Calculations on Fe2SiO4 (Fmm2) with DFT (LDA) (remark: doubtful) yield a DOS within ~0.4 eV of E_F of 0.621 states/eV per atom.
Calculations on ordered Hf1.5Zr0.5NbN3 (P3m1) ((0001)-plane biaxial strain: +2.4%, cell clamped out of plane) with DFT-PBE yield a DOS within ~0.4 eV of E_F of 0.410 states/eV per atom and an average in-plane stress (σ_xx + σ_yy)/2 (tensile > 0) of 13.32 GPa.
Calculations on FePtNi2 (Pmm2) (uniaxial [100] strain of +1.5%) with DFT-PBE yield a DOS within ~0.4 eV of E_F of 0.898 states/eV per atom, a spin polarization near the Fermi level of -53.74 % and a largest local spin magnetic moment μ_spin of 3.021 μ_B.
With BLYP, we obtain for Mo3P (I-42m) (+0.8% uniaxial strain along [100]) a DOS within ~0.4 eV of E_F of 0.707 states/eV per atom.
With PBE+D3(BJ), we obtain for SrInGa (Pnma) a DOS within ~0.4 eV of E_F of 0.348 states/eV per atom.
Calculations on Ni6MnS8 (Fm-3m) with DFT-PBE yield a DOS within ~0.4 eV of E_F of 0.691 states/eV per atom, a spin polarization near the Fermi level of -5.17 % and a largest local spin magnetic moment μ_spin of 2.567 μ_B.
Calculations on Nb3CN2 (Pmmn) with DFT-r2SCAN yield a DOS within ~0.4 eV of E_F of 0.443 states/eV per atom.
Calculations on TaMoCN (P3m1) with DFT-PBEsol yield a DOS within ~0.4 eV of E_F of 0.305 states/eV per atom.
Calculations on Mo3W5N8 (C2/m) (+1.2% uniaxial strain along [001]) with DFT-PBE yield a DOS within ~0.4 eV of E_F of 0.445 states/eV per atom, an E_strained − E_unstrained of 2.998 meV per atom and an axial stress under uniaxial loading (tensile positive) of 8.207 GPa.
With DFT (LDA), we obtain for AuSb2GaTe5 (P3m1) a DOS within ~0.4 eV of E_F of 0.437 states/eV per atom.
With WC, we obtain for Ge3NbO8 (P-4m2) (same cell size and shape as Hf3NbO8) a DOS within ~0.4 eV of E_F of 0.147 states/eV per atom.
Calculations on CaHfAu10 (P6/mmm) with DFT (LDA) yield a DOS within ~0.4 eV of E_F of 0.473 states/eV per atom.
Calculations on SnSiGe2 (Cm) with DFT-PBE yield a DOS within ~0.4 eV of E_F of 0.090 states/eV per atom and an E_rel (reference: Cm ordering, 61% unlike pairs) of 23.04 meV per atom.
Calculations on HfWO4 (Pc) with DFT (LDA) yield a DOS within ~0.4 eV of E_F of 0.323 states/eV per atom.
Calculations on ZnNi2O4 (I41/a) with DFT (LDA) yield a DOS within ~0.4 eV of E_F of 0.549 states/eV per atom, a spin polarization near the Fermi level of 78.18 % and a largest local spin magnetic moment μ_spin of 0.723 μ_B.
With DFT-PBE, we obtain for CoPtSi4 (R-3m) a DOS within ~0.4 eV of E_F of 0.220 states/eV per atom.
With DFT (LDA), we obtain for Ca5Si3 (I4/mcm) (remark: doubtful) a DOS within ~0.4 eV of E_F of 0.427 states/eV per atom.
Calculations on Pd2As (Cmc21) (biaxial ε_∥ = +0.75%, (001) plane) with DFT-PBE yield a DOS within ~0.4 eV of E_F of 0.384 states/eV per atom, an E_strained − E_unstrained of 0.736 meV per atom and an average in-plane stress (σ_xx + σ_yy)/2 (tensile > 0) of 0.962 GPa.
Calculations on YAl2B3N6 (P-6m2) with r2SCAN+D3(BJ) yield a DOS within ~0.4 eV of E_F of 0.171 states/eV per atom.
With PBE+D3(BJ), we obtain for MoPtS4 (P-3m1) (uniaxial [0001] strain of +1%) a DOS within ~0.4 eV of E_F of 0.348 states/eV per atom, an E_strained − E_unstrained of 0.199 meV per atom and an axial stress under uniaxial loading (tensile positive) of 0.467 GPa.
Calculations on SnGe2Sb2Te6 (R3m) with rev-vdW-DF2 yield a DOS within ~0.4 eV of E_F of 0.265 states/eV per atom.
With optB88-vdW, we obtain for TaPI (P-6m2) (+1.5% shear strain between [11-20] and [1-100]) a DOS within ~0.4 eV of E_F of 0.582 states/eV per atom.
Calculations on TiMoGe4 (P2/c) (same cell size and shape as TiMoSi4) with BLYP yield a DOS within ~0.4 eV of E_F of 0.460 states/eV per atom.
With DFT-PBEsol, we obtain for Ta2Si4C5Ge (P3m1) a DOS within ~0.4 eV of E_F of 0.282 states/eV per atom.